Computed values

Ca3HgFe12Ti16O48 (R3) / r2SCAN+U / computed band gap: 1.13 eV
GaMoO<sub>4</sub> (I4<sub>1</sub>md, #109) / r2SCAN+U / density: 5.99 g/cm³ / energy above competing phases: 20 meV/atom
zincblende HgS, V<sub>Hg</sub> / a hydrogen-like model (on r2SCAN+rVV10's band mass) (remark: a hydrogen-like estimate) / defect's donor level by HSE06, below the conduction-band bottom: 0.00 eV / defect's deepest level by HSE06, from the nearer band edge: 0.01 eV
Si<sub>3</sub>Sr<sub>2</sub>Zn (Fmmm, #69) / DFT (r2SCAN) / net moment: 0.00 μB/atom